Calculations on the gas-phase proton-transfer reaction TiH(CH3)Cl2 + H2 → TiH2(CH3)Cl + HCl with ωB97X-D3(BJ) yield a Ti-Cl distance (reacting bond in the first reactant) of 2.18 Å, a Ti-Cl Mayer bond order (reacting bond in the first reactant) of 1.11, a Hirshfeld charge on the Ti in the first reactant of 0.47 e, a H-H distance (reacting bond in the second reactant) of 0.76 Å and a H-H Mayer bond order (reacting bond in the second reactant) of 1.00.